crystal  space group  system  theory  DOS near E_F (about ±0.2 eV) [states/eV per atom]
Nb2AlC MAX phase  P6_3/mmc, hexagonal  3 GPa  DFT-r2SCAN  0.356